Simulation summary

Calculations on MgZnSnO4 (P4122) with hybrid DFT (HSE06) yield an E_f of -1.99 eV/atom.

Calculations on rhombohedral CaHf2(CN2)2N2 (R-3m) with DFT (r2SCAN) yield an E_f of -1.20 eV/atom.

Calculations on Sc2Zr3GeS10 (C2/m) with DFT (r2SCAN) yield an E_f of -1.70 eV/atom.

Calculations on TiGe53 (F-43m) with r²SCANh yield an E_f of 0.03 eV/atom.

With DFT (r2SCAN), we obtain for monoclinic Sc2Ta3N7 (C2/m) an E_f of -1.38 eV/atom.

With DFT (r2SCAN), we obtain for monoclinic Fe4CoAs3Se (Cm) an E_f of -0.09 eV/atom.

With DFT (r2SCAN), we obtain for tetragonal NaAlC (P4/nmm) an E_f of 0.06 eV/atom.

With r²SCAN+rVV10, we obtain for tetragonal K3Nb14Bi4 (P4/mmm) (no spin) an E_f of -0.07 eV/atom.

Calculations on AcPd2As2 (I4/mmm) with DFT (r2SCAN) yield an E_f of -0.97 eV/atom.

Calculations on KPtAsS2 (P21) with rev-vdW-DF2 yield an E_f of -0.71 eV/atom.

Calculations on rhombohedral KDySe2 (R-3m) with hybrid DFT (HSE06) yield an E_f of -1.97 eV/atom.

With DFT (r2SCAN), we obtain for monoclinic HfTi5N6 (C2/m) an E_f of -1.92 eV/atom.